Computed values

formula, space group, system, theory, density of states within about 0.4 eV of the Fermi level [states/eV per atom]
Rh2PtIn, P4/mmm, "Cd substituting for In, 1 in 8", r2SCAN meta-GGA, 0.836
SnYMg2N, "P4/mmm, #123", "neutral Sn antisite on the Mg site, supercell of 30 atoms", r2SCAN meta-GGA, 0.118